First-principles data

With MEAM (force field), we obtain for CoCu in R-3m (at 10 GPa) a volume per atom of 11.1 A^3/atom.
Calculations on IrCo7 in Fm-3m with GGA-PBEsol yield a volume per atom of 11.0 A^3/atom.